First-principles data

* Tl3Bi(AsO4)2 [P-3m1, #164]: DFT (r2SCAN) effective mass of holes in the a–b plane 1.2 m₀, hole eff. mass (c direction) 1.3 m₀
* K4OsO4 [I4/m]: hybrid DFT (HSE06) maximum absolute local magnetic moment on Os (atomic-sphere integration) 0.85 μB, maximum absolute local magnetic moment on O (atomic-sphere integration) 0.14 μB
* SrBi3O4I3 [I4mm, #107]: r2SCAN+rVV10 effective mass of electrons 0.29 m₀
* Ta4AlSi [I422, #97]: DFT (r2SCAN) compression modulus 209 GPa
* CsPbCdCl5 [C2/c, #15]: r2SCAN+rVV10 average Bader charge of Cs 0.88 e, average Bader charge of Pb 1.35 e, average Bader charge of Cd 1.18 e, average Bader charge of Cl -0.68 e
* Y2ScRu [Pnma]: DFT (r2SCAN) ruthenium electric field gradient (V_zz) 5.31 ×10²¹ V/m², Ru quadrupolar asymmetry parameter η_Q 0.88, Ru quadrupolar coupling constant C_Q (absolute value) 59.1 MHz, highest ν_NQR(Ru) 15.9 MHz
* RbLaCdCl6 [P-31c, #163]: r2SCAN+rVV10 average Bader charge of Rb 0.88 e, average Bader charge of La 2.13 e, average Bader charge of Cd 1.23 e, average Bader charge of Cl -0.71 e
* Mg3(AsO4)2 [P21/c]: DFT (r2SCAN) second-order elastic constant C46 -3.4 GPa
* laurite (RuS2): hybrid DFT (HSE06) theoretical minimum direct band gap 2.12 eV, theoretical band gap including spin-orbit coupling 1.72 eV; vs measured: smallest direct gap = 1.85 eV, band gap = 1.3 eV
* Co4RuAl5 [P4/mmm, #123]: DFT (r2SCAN) heat of formation -0.56 eV atom⁻¹
* NaCaDyF6 [P3]: DFT (r2SCAN) heat of formation -4.12 eV atom⁻¹
* Ta4FeAs [P4/mcc, #124]: DFT (r2SCAN) intraband plasma frequency 2.09 eV, √⟨v_F²⟩ 2.12 ×10⁵ m/s, ρλ 27.6 ×10⁻¹⁶ Ω m², min. plasma freq. 1.80 eV, ω_p,max 2.57 eV, electrical resistivity times electron mean free path (ρ·λ) for transport along the best axis 19.9 ×10⁻¹⁶ Ω m²